Calculated properties

hydrogen-terminated germanium (111) with one Ge-H bond per top-layer atom, etch step (*Ge)SiH3 + HF(g) + H2O(g) → *GeH + H2O(g) + SiH3F(g) (HF breaking the last Si-Ge back bond, with H2O as the proton's relay), simulation box with 1.25 nm² in-plane area by HSE06-D3(BJ)//r2SCAN+rVV10 (remark: r2SCAN+rVV10 missed its lab check on barriers) => E_a (from the adsorbed state) 1.08 eV, transition-state energy minus the sum of the isolated reactant energies 0.43 eV, reverse activation barrier with respect to the adsorbed final state 1.51 eV